First-principles data

## monoclinic Ba2MgUS6 [P2_1/c]
r2SCAN+rVV10 results
effective mass of holes at 7° to the ab-plane normal: 1.7 m₀
hole eff. mass (7° from a): 2.7 m₀
hole eff. mass (b direction): 2.9 m₀

## orthorhombic CsKTlSb [Amm2]
r2SCAN shifted to the HSE06 gap+SOC results
computed onset energy in excess of the band gap Eg: 0.08 eV
energy at which direct absorption first reaches 10 per micrometre: 1.31 eV
linear absorption coefficient (direct transitions, 589 nm): 23 per μm
photovoltaic efficiency limit of a 0.5 μm film from direct optical transitions: 15.3 %

## trigonal TlLaI [P-3m1]
r2SCAN+rVV10 results
energy above the convex hull: 0.0 meV per atom
energy of cohesion: 3.80 eV/atom
ρ: 7.06 g/cm^3
formation enthalpy with spin-orbit coupling: -1.147 eV/atom

## monoclinic Eu2RhTiO6 [C2/m]
r2SCAN results
μ_0M_s: 1.28 T
spin polarization at EF: 100 %

## hexagonal ScMn3B2 [P6/mmm]
r2SCAN results
Sc 3d orbital occupancy per atom: 1.8
centre of gravity of the occupied Sc 3d states with respect to the Fermi energy: -1.94 eV
Mn 3d orbital occupancy per atom: 5.8
centre of gravity of the occupied Mn 3d states with respect to the Fermi energy: -2.32 eV
B 2p orbital occupancy per atom: 2.8
centre of gravity of the occupied B 2p states with respect to the Fermi energy: -3.45 eV

## monoclinic potassium binoxalate [P2_1/c]
r2SCAN+rVV10 results
closest H–O contact distance: 1.05 Å
closest C–O contact distance: 1.22 Å
closest K–O contact distance: 2.70 Å

## orthorhombic YSc2As3 [Immm]
r2SCAN results
cell volume per atom: 22.0 A^3/atom

## orthorhombic Hg2Co2O2(SO4)2·H2O [Pbcm]
r2SCAN+U results
S 3p orbital occupancy per atom: 1.2
band center ε_3p − E_VBM of occupied S states: -6.69 eV
O 2p orbital occupancy per atom: 5.0
band center ε_2p − E_VBM of occupied O states: -3.61 eV

## orthorhombic Mg3AlSn2 [Cmmm]
r2SCAN results
cell volume per atom: 21.8 A^3/atom

## orthorhombic La2Pd5Cu5 [Pmmm]
r2SCAN results
resistivity–mean free path product along the worst axis: 25.8 ×10⁻¹⁶ Ω m²

## cubic BaPt4Si12 [Im-3]
r2SCAN results
density of states at the Fermi level: 0.55 per eV per atom

## triclinic C15H12ClF2N3O3 [P-1]
r2SCAN+rVV10 results
N 2p orbital occupancy per atom: 3.2
band center ε_2p − E_VBM of occupied N states: -5.00 eV
Cl 3p orbital occupancy per atom: 5.0
band center ε_3p − E_VBM of occupied Cl states: -3.65 eV
F 2p orbital occupancy per atom: 5.0
band center ε_2p − E_VBM of occupied F states: -6.77 eV

## SrSn2Se4 [I222]
r2SCAN+rVV10 shifted to the HSE06 gap results
refractive index n (λ → ∞): 3.08
electronic dielectric constant: 9.51
n at 589 nm: 4.58
optical anisotropy Δn in the long-wavelength limit: 0.464
birefringence at 589 nm: 2.179
energy at which direct absorption first reaches 1 per micrometre: 1.84 eV

## tetragonal Nb3Cu [P4/nmm]
r2SCAN results
shear modulus: 39.6 GPa
Young's modulus E: 110 GPa
Poisson coefficient: 0.39
ρ: 8.58 g/cm^3
bulk modulus (K): 173 GPa
universal elastic anisotropy (AU): 1.2

## Mn2Te2Se [R-3m]
r2SCAN+rVV10 results
average Bader volume of Mn: 12.3 Å3
average Bader volume of Te: 35.2 Å3
average Bader volume of Se: 26.1 Å3

## orthorhombic Ti3FeIr2GaAl2 [Amm2]
r2SCAN results
closest Fe–Al contact distance: 2.44 Å
closest Fe–Ga contact distance: 2.45 Å
closest Ir–Al contact distance: 2.55 Å
closest Ti–Ir contact distance: 2.69 Å